Computed values

- Al2MgBaSi [Imm2, No. 44], neutral Al vacancy (VAl) (4-fold site), vs. pure elements, 25 atoms/cell: DFT-r2SCAN formation energy E_f 1.1 eV
- SnW2S4Se2 [P1, No. 1], As atom occupying a S lattice site (AsS) (site 4 of 4), 1 of 16 replaced: DFT-HSE06 (remark: doubtful: it includes the strain energy of another functional's geometry) substitution energy 1.6 eV
- Pd6Cu2Ge [P-62m], (10-10) surface, 12.5 Å film: DFT-r2SCAN mean NN distance 2.541 Å, film thickness t from the outermost nuclear positions 10.82 Å, min. internuclear distance 2.471 Å
- La2Zn2In [P4/mbm], (100) surface, 10.8 Å film: DFT-PBEsol work function 2.9 eV
- V2Se3SN6Cl4 [P1, No. 1]: rev-vdW-DF2 V/N 19 Å³/atom
- Fr3OI [P63/mmc, No. 194], (10-10) face, thickness t = 14.1 Å: DFT-r2SCAN γ_surf 0.1 J/m²
- CsHIF7 [P-1, No. 2], (100) face, thickness t = 10.2 Å: HSEsol+SOC (remark: doubtful: it includes the strain energy of another functional's geometry) γ_surf 0.1 J/m²
- Ni2ScP2 [I4/mmm, No. 139], neutral Ni vacancy (VNi), 25-atom host supercell: HISS density of states N(E) averaged over approximately EF ± 0.4 eV 0.210 states/eV per atom
- MgV2O4 [I41/amd], Mn substituting for Mg, 1 in 4: r²SCAN+rVV10 (remark: not the ground state) density of states N(E) averaged over approximately EF ± 0.4 eV 0.436 states/eV per atom, near-EF spin polarization 99.53 %, total spin moment per cell 21 μB, maximum local spin moment 4.144 μB
- CuBC4N4 [P-43m], Zn substituting for N, 1 in 16: LDA+U calculated occupied-unoccupied gap 0.431 eV
- Zr5S4 [I4/m, No. 87]: PET-OMat-S (machine-learned potential) bulk elastic modulus 91 GPa
- Pd4NiCoFe4Mn2 [Pmm2, No. 25]: DFT-HSE06 (remark: doubtful: it includes the strain energy of another functional's geometry) ΔE_mix vs. Pmm2 Mn2Fe4CoNi5 and Pmm2 Mn2Fe4CoPd5 -9.166 meV/atom
- SnSe5 [C2/m, No. 12], 2D slab, 4 monolayers: HSE12s ionisation energy 6.1 eV
- InNb4SiC2 [P-6m2, No. 187], neutral In vacancy (VIn), vs. pure elements, 32 atoms/cell: DFT-PBEsol formation energy E_f 2.5 eV
- AgCuLi3O4 [Cm, No. 8]: AM05 V/N 10 Å³/atom
- Cd8Se3STe4 [Pm]: DFT-HSE06 (remark: doubtful: it includes the strain energy of another functional's geometry) ΔE_mix vs. R3m Cd2SeTe and R3m Cd2STe 0.767 meV/atom
- Mn5Nb4Zr [P4/mmm, No. 123], (110) face, thickness t = 4.3 Å: PBEsol+DMFT maximum PM-phase persistent d-shell moment 1.223 μB, largest unscreened (instantaneous) d-shell local moment 2.326 μB, quasiparticle mass renormalisation 1.952
- PtHgCl6 [C2/m, No. 12]: HSE06+D3 V/N 26 Å³/atom
- Mg2Sn2Pb4Te3S5 [P1, No. 1]: DFT-HSE06 heat of formation -0.6 eV/atom
- AuRuTa [I4mm, No. 107]: r²SCAN+rVV10+SOC heat of formation -0.2 eV/atom
- CsAcTe2 [R-3m]: PET-OMat-S (machine-learned potential) lowest zone-center optical phonon frequency (negative if imaginary) 43.44 1/cm
- NiTiZr2 [P4mm, No. 99], (110) face, thickness t = 4.4 Å: AM05 γ_surf 1.9 J/m²
- Ti2CSb [P63/mmc, No. 194], (10-10) face, thickness t = 8.3 Å: DFT-r2SCAN density of states N(E) averaged over approximately EF ± 0.2 eV 0.936 states/eV per atom
- HgCdMg2Se4 [I-42m, No. 121], Ga atom occupying a Hg lattice site (GaHg), 1 of 4 replaced: DFT-r2SCAN a 6.079 Å, lattice constant c 11.94 Å, average distance from the dopant site to its 4 nearest neighbors 2.521 Å, relative change in mean atomic volume -0.345 %